1. BGaLaRh3 (Cmcm): r²SCAN reflectivity (450 nm) 51 %, reflectivity (550 nm) 49 %, reflectivity (633 nm) 51 %, reflectivity (650 nm) 52 %
2. HfZr2TaN4 (P2/m): r²SCAN reflectivity (450 nm) 82 %, reflectivity (550 nm) 90 %, reflectivity (633 nm) 93 %, reflectivity (650 nm) 93 %
3. AgAu6Sn (Amm2): r²SCAN reflectivity (450 nm) 56 %, reflectivity (550 nm) 73 %, reflectivity (633 nm) 79 %, reflectivity (650 nm) 80 %
4. Au2ZnGa2 (P-3m1): r²SCAN reflectivity (450 nm) 68 %, reflectivity (550 nm) 66 %, reflectivity (633 nm) 63 %, reflectivity (650 nm) 62 %
5. Sr2La4Sb3N2 (I4/mmm): r2SCAN+rVV10 reflectivity (450 nm) 38 %, reflectivity (550 nm) 31 %, reflectivity (633 nm) 30 %, reflectivity (650 nm) 30 %
6. Ni3GeAs (Pmmn): r²SCAN reflectivity (450 nm) 39 %, reflectivity (550 nm) 47 %, reflectivity (633 nm) 53 %, reflectivity (650 nm) 54 %
7. Ca2Ir2Si (C2/c): r²SCAN reflectivity (450 nm) 42 %, reflectivity (550 nm) 42 %, reflectivity (633 nm) 41 %, reflectivity (650 nm) 42 %
8. Ba4Bi8Zn3 (P-4m2): r2SCAN+rVV10 reflectivity (450 nm) 45 %, reflectivity (550 nm) 34 %, reflectivity (633 nm) 32 %, reflectivity (650 nm) 32 %
9. Sn3Y5 (P6_3/mcm): r²SCAN reflectivity (450 nm) 45 %, reflectivity (550 nm) 48 %, reflectivity (633 nm) 50 %, reflectivity (650 nm) 50 %
10. YIr2Al10 (Cmcm): r²SCAN reflectivity (450 nm) 59 %, reflectivity (550 nm) 60 %, reflectivity (633 nm) 58 %, reflectivity (650 nm) 57 %
11. InLa3Te2 (Immm): r2SCAN+rVV10 reflectivity (450 nm) 22 %, reflectivity (550 nm) 35 %, reflectivity (633 nm) 39 %, reflectivity (650 nm) 40 %
12. Ba2Pd2Au (C2/m): r²SCAN reflectivity (450 nm) 41 %, reflectivity (550 nm) 39 %, reflectivity (633 nm) 41 %, reflectivity (650 nm) 42 %
13. PdPt2Se4 (Fd-3m): r²SCAN reflectivity (450 nm) 43 %, reflectivity (550 nm) 56 %, reflectivity (633 nm) 56 %, reflectivity (650 nm) 56 %
14. BiMgRh2 (P4/mmm): r²SCAN reflectivity (450 nm) 57 %, reflectivity (550 nm) 56 %, reflectivity (633 nm) 52 %, reflectivity (650 nm) 52 %
15. Al2CaPt (R3m): r²SCAN reflectivity (450 nm) 38 %, reflectivity (550 nm) 57 %, reflectivity (633 nm) 57 %, reflectivity (650 nm) 56 %
16. La6Mg23Ru (Fm-3m): r²SCAN reflectivity (450 nm) 64 %, reflectivity (550 nm) 70 %, reflectivity (633 nm) 71 %, reflectivity (650 nm) 70 %
17. PtRh2Zn3 (P4/mmm): r²SCAN reflectivity (450 nm) 53 %, reflectivity (550 nm) 56 %, reflectivity (633 nm) 55 %, reflectivity (650 nm) 55 %
18. Ag4SnSr2Zn3 (P-4m2): r²SCAN reflectivity (450 nm) 74 %, reflectivity (550 nm) 79 %, reflectivity (633 nm) 79 %, reflectivity (650 nm) 79 %
19. PtSbZn (F-43m): r²SCAN reflectivity (450 nm) 42 %, reflectivity (550 nm) 40 %, reflectivity (633 nm) 46 %, reflectivity (650 nm) 49 %
20. Y2Mn2B2C (C2/m): r²SCAN reflectivity (450 nm) 45 %, reflectivity (550 nm) 45 %, reflectivity (633 nm) 45 %, reflectivity (650 nm) 45 %
21. O8Rh4Y (R-3m): r²SCAN reflectivity (450 nm) 28 %, reflectivity (550 nm) 25 %, reflectivity (633 nm) 21 %, reflectivity (650 nm) 21 %
22. In4IrPdSc2 (Amm2): r²SCAN reflectivity (450 nm) 51 %, reflectivity (550 nm) 50 %, reflectivity (633 nm) 54 %, reflectivity (650 nm) 56 %
23. FeGeMnV (F-43m): r²SCAN reflectivity (450 nm) 69 %, reflectivity (550 nm) 62 %, reflectivity (633 nm) 67 %, reflectivity (650 nm) 66 %
24. MgNbZr2 (P4/mmm): r²SCAN reflectivity (450 nm) 51 %, reflectivity (550 nm) 54 %, reflectivity (633 nm) 48 %, reflectivity (650 nm) 48 %